First-principles data

HSE06 (partly with r2SCAN force constants) + T-matrix and Boltzmann transport predicts that Sb at the Zn position (Sb(Zn)) in GaInO4Zn in R3m (ordered model, charge +1, no free-carrier scattering, 1e20 defects/cm³, averaged over directions) (remark: the same calculation in r2SCAN missed its lab check on dopants that give free carriers; the defect's scattering is probably a little low; the real, disordered material conducts heat much less well; probably a little high, from the phonon mesh) has a loss of lattice thermal conductivity (LTC) at 300 K of 50 % and a thermal resistivity increment ΔW (300 K) of 39 m K/kW.
r2SCAN with HSE06 band edges predicts that interstitial As in monoclinic HfO2 in P21/c (remark: a lower state may be missing; an unsure finite-size correction; the host's gap may be too narrow) has a trap level Et − Ev (5+/3+) of 1.01 eV, a trap depth Ec − Et (5+/3+) of 4.68 eV, a trap level Et − Ev (3+/+) of 2.89 eV and a trap depth Ec − Et (3+/+) of 2.80 eV.
r2SCAN+rVV10//rev-vdW-DF2 gives the reaction TiBr4(g) + 7/4 N2H4(g) → TiN(s) + 3/4 N2(g) + 4 HBr(g) + NH3(g) (remark: this method missed its lab check, putting depositions too far uphill) an electronic energy change of the reaction, ΔE of 0.00 eV, a Gibbs free energy of reaction at 200 °C and 1 bar partial pressure of each gas of -2.39 eV, a Gibbs free energy of reaction at 300 °C and 1 bar partial pressure of each gas of -2.77 eV and a Gibbs free energy of reaction at 400 °C and 1 bar partial pressure of each gas of -3.15 eV.
r2SCAN + Boltzmann transport with a constant relaxation time predicts that B2CRh2Y in I4/mmm (r2SCAN structure) (remark: this method missed its lab check on Hall coefficients for a constant mean free path) has a low-field Hall coefficient R0 for H ∥ a at T = 295 K of 1.76 ×10⁻¹⁰ m³/C, an ordinary Hall coefficient R0 in the low-field limit (T = 295 K, H ∥ c, negative for electrons) of 1.30 ×10⁻¹⁰ m³/C and a direction-averaged ordinary low-field Hall coefficient RH at 295 K (negative for electrons) of 1.61 ×10⁻¹⁰ m³/C.
r2SCAN+rVV10 predicts that polar orthorhombic (Pca2_1) ZrO2, Ce on 12.5% of cation sites, dopants filling adjacent cation planes in turn, planes normal to the polar phase's c axis (stress-free, Zr28Ce4O64 cell, lowest unconstrained path found for polarization reversal in 32 formula units) has a V‡ per cation site of 34.82 Å^3 and a computed VBM–CBM gap (at the transition state) of 2.43 eV.
r2SCAN+rVV10 gives a Si atom (in SiH3; bonded to 3 H, and to 2 Zr of the surface) of reacted Si2H6 (split into SiH3 (on O) and SiH3 (on Zr)) on bare m-ZrO2(-111) surface (coverage 0.75 per nm²) (remark: other products may be lower) a minimum bond distance r_min(Si–H) of 1.50 Å, a maximum Si–H bond length of 1.56 Å, a distance from Si to the nearest surface Zr atom of 2.85 Å, a d_max(Si–Zr_surf) of 3.20 Å and a height relative to the topmost heavy atom of the surface before adsorption of 1.4 Å.
r2SCAN+rVV10 gives single Cs adatom on a free-standing h-BN monolayer containing a single B vacancy (at the transition state for passing through) a magnitude of z relative to the sheet midplane of 0.21 Å, a Cs Bader charge of 0.89 e, a Hirshfeld magnetic moment of Cs of 0.20 μB, a total magnetic moment of 2 μB, a nearest-neighbor Cs–N distance of 2.46 Å and a nearest-neighbor Cs–B distance of 2.74 Å.
r2SCAN+rVV10 predicts that polar orthorhombic (Pca21) HfO2 with Y on 12.5% of the cation sites and Ta on 12.5% of the cation sites (stress-free, one quasi-random Hf24Y4Ta4O64 cell, single domain, axis 1 the long one and 3 along the polarization as counted from fluorite) (remark: not checked against measurements) has a piezoelectric tensor component e33 of -1.56 C/m2, a piezoelectric tensor component e31 of -1.80 C/m2, a piezoelectric tensor component e32 of -1.51 C/m2, a piezoelectric tensor component e15 of -0.26 C/m2 and a piezoelectric tensor component e24 of 0.70 C/m2.
GGA-PBEsol predicts that Al at the Σ9 (221)[1-10] symmetric tilt grain boundary in bcc Mo (one solute atom per 0.89 nm²) (remark: the same calculation in r2SCAN missed its lab check) has a minimum segregation energy over all sites, relative to a substitutional site in bulk Mo (negative if bound) of -0.43 eV.
ωB97X-D3(BJ) gives gaseous CFClBrI⁻ (doublet, anion of: bromochlorofluoroiodomethane) a r(C-F) of 1.349 Å, a r(C-Cl) of 1.777 Å, a r(C-Br) of 1.965 Å, a r(C-I) of 2.741 Å, a θ_Br-C-Cl of 109 degrees and a θ_Br-C-F of 108 degrees.
rev-vdW-DF2//r2SCAN+rVV10 gives the reaction RuCp2 → C10H9Ru* + H* (by C-H scission; RuCp2 = bis(cyclopentadienyl)ruthenium) at a full inhibitor layer of butanethiol (bound by BuSH → C4H9S* + ½ H2; 5.7 per nm²), less one molecule per cell, on bare Ru(0001) (1.57 nm² cell) (remark: not checked against measurements; an unconfirmed saddle) an ETS − E(separated reactants) of 0.97 eV, an Ea from the adsorbed state of 1.41 eV and a ΔE‡ shift of the TS level by the inhibitor (inhibited − uninhibited, best site on each) of 2.69 eV.
scalar-relativistic Hartree-Fock gives a free pair of neutral sodium and bismuth atoms (lowest electronic state found, relative to the separate atoms) (remark: not checked against measurements; lacks spin-orbit coupling, which matters here) an interatomic potential energy U(r) at r = 0.9 Å of 195.6 eV, an interatomic potential energy U(r) at r = 1 Å of 125.8 eV, an interatomic potential energy U(r) at r = 1.1 Å of 81.83 eV, an interatomic potential energy U(r) at r = 1.2 Å of 54.33 eV, an interatomic potential energy U(r) at r = 1.3 Å of 37.00 eV and an interatomic potential energy U(r) at r = 1.4 Å of 25.86 eV.
optB88-vdW//r2SCAN+rVV10 gives the reaction [C2H3O2]* + Hf(NEtMe)4 → NEtMe* + [C2H3O2]Hf(NEtMe)3 (Hf(NEtMe)4 = tetrakis(ethylmethylamido)hafnium) at a full inhibitor layer of acetic acid (bound by AcOH + NH2* → C2H3O2* + NH3; 4.3 per nm²), less one molecule per cell, on amorphous Si3N4 with 4.3 NH2 and 4.3 NH per nm² (1.16 nm² cell) (remark: not checked against measurements; from a constrained structure, not a true saddle; its edge-sharing tetrahedra may be unusually reactive; one patch of a glass that a learned potential made; the slab has a lower form) an ETS − E(separated reactants) of 0.64 eV.
CCSD(T)//ωB97X-D3(BJ) gives the gas-phase ion-pair dissociation e⁻ + PbCl2 → PbCl⁺ + Cl⁻ + e⁻ (remark: not checked against measurements) a thermodynamic energy threshold E_thr at 0 K of 7.25 eV.
optB86b-vdW gives R-type (parallel) bilayer InSe with the stacking sequence AbbA BccB (at -4% biaxial strain, sites lettered from the bottom, anions in capitals) (remark: not checked against measurements; sensitive to the choice of valence shells) an interlayer gap Δz between the interfacial atomic planes of 3.088 Å.
r2SCAN + T-matrix and Boltzmann transport gives Br at the N position (Br(N)) in wurtzite GaN (charge +2, no free-carrier scattering, 1e20 defects/cm³, averaged over directions) (remark: this method missed its lab check on dopants that give free carriers; the defect's scattering is probably a little low) a phononic thermal conductivity kph at 200 K of 145 W/m·K, a phononic thermal conductivity kph at 400 K of 77.0 W/m·K and a phononic thermal conductivity kph at 600 K of 56.1 W/m·K.